First-principles data

Within r2SCAN, Pd2CuAl3 (P-3m1) is found to have an abs(C_Q) for Cu of 1.97 MHz and a highest-frequency Cu NQR line of 0.983 MHz.

tetragonal Ag4 Ba2 Bi3 Sn1 (P-4m2) was studied in r²SCAN+rVV10, where its orbital-resolved DOS at E_F for Ba 5d (eV⁻¹ per Ba atom) equals 0.26, its orbital-resolved DOS at E_F for Ag 4d (eV⁻¹ per Ag atom) equals 0.081, its orbital-resolved DOS at E_F for Sn 5s (eV⁻¹ per Sn atom) equals 0.032, its orbital-resolved DOS at E_F for Sn 5p (eV⁻¹ per Sn atom) equals 0.52, its orbital-resolved DOS at E_F for Bi 6s (eV⁻¹ per Bi atom) equals 0.014 and its orbital-resolved DOS at E_F for Bi 6p (eV⁻¹ per Bi atom) equals 0.53.